Computed values

Task: estimate the AMSET (on r2SCAN's bands) result for tetragonal LiZn2InTe4 (lithium zinc indium telluride) (I-4, #82) (light: lamp, lifetime: 1, gap: HSE06, bands: semilocal).
Answer: μ_e in the photovoltaic cell 341.8 cm2/V·s and hole mobility in the cell 48.7 cm2/V·s

Task: estimate the AMSET (on r2SCAN's bands) result for cubic ordered AlSb0.25As0.75 (P-43m, #215) (light: 638, lifetime: 1, gap: HSE06, bands: semilocal).
Answer: μ_e in the photovoltaic cell 1013.9 cm2/V·s and hole mobility in the cell 217.0 cm2/V·s

Task: estimate the AMSET (on r2SCAN's bands) result for orthorhombic ordered ZnSe0.5S0.5 (Pca21, #29).
Answer: μ_e in the photovoltaic cell 343.5 cm2/V·s and hole mobility in the cell 27.0 cm2/V·s

Q: What does AMSET (on r2SCAN's bands) give for triclinic As8 Ga9 N1 (P1, #1)?
A: The μ_e in the photovoltaic cell is 8738.6 cm2/V·s and the hole mobility in the cell is 358.7 cm2/V·s.

Task: estimate the AMSET (on r2SCAN's bands) result for tetragonal ordered Mg0.25Cd0.5Zn0.25Te (I-42m, #121) (light: lamp, lifetime: 1, gap: HSE06, bands: semilocal).
Answer: μ_e in the photovoltaic cell 392.7 cm2/V·s and hole mobility in the cell 36.3 cm2/V·s

Q: What does AMSET (on r2SCAN's bands) give for tetragonal ordered Hg0.2Zn0.8Se (I-4, #82) (light: lamp, lifetime: 1, gap: HSE06, bands: semilocal)?
A: The μ_e in the photovoltaic cell is 419.4 cm2/V·s and the hole mobility in the cell is 30.6 cm2/V·s.

Q: What does AMSET (on r2SCAN's bands) give for MgGa2SiAs4 (I-42m) (light: sun, lifetime: 1, gap: HSE06, bands: semilocal)?
A: The μ_e in the photovoltaic cell is 1431.5 cm2/V·s and the hole mobility in the cell is 222.0 cm2/V·s.

Q: What does AMSET (on r2SCAN's bands) give for orthorhombic LiCd2InTe4 (lithium cadmium indium telluride) (Pmn21, #31) (light: lamp, lifetime: 1, gap: HSE06, bands: semilocal)?
A: The μ_e in the photovoltaic cell is 239.2 cm2/V·s and the hole mobility in the cell is 25.9 cm2/V·s.